Calculated properties

* ZrTiSi4 (space group P-1), +1.5% shear strain between [100] and [010]: HSE06 calculated band gap 0.0 eV
* BaSrMg2Si2 (space group P4mm): MACE-MPA-0 (machine-learned potential) volume 27 Å³ per atom
* Cd5Zn2Se7 (space group R3m): HSE06 formation energy -0.8 eV per atom
* CdN4H8Cl2 (space group C2/m): PBEsol mean electron effective mass 0.91 electron masses